First-principles data

* monoclinic HfO2 in P21/c, As on O's site, threefold O site, charge +5, As relaxed off the site, like an interstitial beside a vacancy, no free-carrier scattering, 1e20 defects/cm³, averaged over directions: r²SCAN + T-matrix and Boltzmann transport (remark: this method missed its lab check on dopants that give free carriers; the defect's scattering is probably a little low; the host's anharmonic force constants fit less well than usual) lattice thermal conductivity κL at room temperature including only the force-constant perturbation of the defect 8.52 W/mK
* rutile SnO2 in P42/mnm, As on O's site, charge +3, As relaxed off the site, like an interstitial beside a vacancy, no free-carrier scattering, 1e20 defects/cm³: HSE06 (partly with r²SCAN force constants) + T-matrix and Boltzmann transport (remark: the same calculation in r2SCAN missed its lab check on dopants that give free carriers; the defect's scattering is probably a little low) lattice thermal conductivity perpendicular to the c axis at room temperature 18.9 W/mK, κL ∥ c at room temperature 28.2 W/mK
* diamond-cubic Ge, B interstitial, -1 charge state, 1 × 10²⁰ defects per cm³, excluding phonon scattering by free carriers: r²SCAN + T-matrix and Boltzmann transport (remark: this method missed its lab check on dopants that give free carriers; rough, as its electronic state depends on the k-points) lattice thermal conductivity at room temperature with a boundary scattering length of 20 nm 5.96 W/mK, lattice thermal conductivity at room temperature with a boundary scattering length of 100 nm 10.3 W/mK, lattice thermal conductivity at room temperature with a boundary scattering length of 1000 nm 15.7 W/mK
* wurtzite AlN in P6_3mc, no. 186, Co atom occupying an Al lattice site, defect conc. 1E20/cm3, q = +1, 5 unpaired e⁻, directional avg., excl. free-carrier scattering: PBEsol (partly with r²SCAN force constants) + T-matrix and Boltzmann transport (remark: the same calculation in r2SCAN missed its lab check on dopants that give free carriers; leaves out scattering by the defect's spin or reorientation) κ_lat at room temperature with the defects modeled as pure mass disorder 200 W/mK
* 4H-SiC in P6_3mc, no. 186, K atom occupying a Si lattice site, 4H, Si(k) site, charge state +1, 2 unpaired electrons, free-carrier scattering neglected, defect concentration 1 × 10²⁰ cm⁻³, directionally averaged: PBEsol (partly with r²SCAN force constants) + T-matrix and Boltzmann transport (remark: the same calculation in r2SCAN missed its lab check on dopants that give free carriers; the defect's scattering is probably a little low; leaves out scattering by the defect's spin or reorientation; from a small supercell, whose images affect the defect strongly) lattice thermal conductivity κL at room temperature including only the force-constant perturbation of the defect 123 W/mK
* C in Fd-3m, Se on C's site, charge +1, 1 unpaired electron, no free-carrier scattering: HSE06 (partly with r²SCAN force constants) + T-matrix and Boltzmann transport (remark: the same calculation in r2SCAN missed its lab check on dopants that give free carriers; leaves out scattering by the defect's spin or reorientation; from a small supercell, whose images affect the defect strongly) lattice thermal conductivity κL (300 K, 1e17 defects/cm³) 2560 W/mK, κL at room temperature with 1 × 10¹⁸ defects/cm³ 2240 W/mK, lattice heat conductivity for 1 × 10¹⁹ defects per cubic centimeter at room temperature 1300 W/mK, lattice thermal conductivity at room temperature for a defect concentration of 1 × 10²⁰ cm⁻³ 397 W/mK
* wurtzite ZnO in P63mc, C on O's site, charge +4, C relaxed off the site, like an interstitial beside a vacancy, no free-carrier scattering, 1e20 defects/cm³, averaged over directions: r²SCAN + T-matrix and Boltzmann transport (remark: this method missed its lab check on dopants that give free carriers; the defect's scattering is probably a little low; rough, as an atom is too loosely held to be harmonic) lattice thermal conductivity κL at room temperature including only the force-constant perturbation of the defect 13.6 W/mK
* zinc-blende ZnSe in F-43m, C on Zn's site, neutral, 1e20 defects/cm³: PBEsol (partly with r²SCAN force constants) + T-matrix and Boltzmann transport (remark: the same calculation in r2SCAN missed its lab check; from a small supercell, whose images affect the defect strongly) lattice thermal conductivity at room temperature with a boundary scattering length of 20 nm 3.07 W/mK, lattice thermal conductivity at room temperature with a boundary scattering length of 100 nm 5.23 W/mK, lattice thermal conductivity at room temperature with a boundary scattering length of 1000 nm 7.91 W/mK